Q: What does MS-B86bl give for Pd8 Pt4 Ti1 Zr3 (space group No. 139) (remark: doubtful: it includes the strain energy of another functional's geometry)?
A: The ΔH$_{mix}$ relative to ZrPtPd$_{2}$ (P4/mmm) and TiPtPd$_{2}$ (P4/mmm) is 3.850 meV atom⁻¹.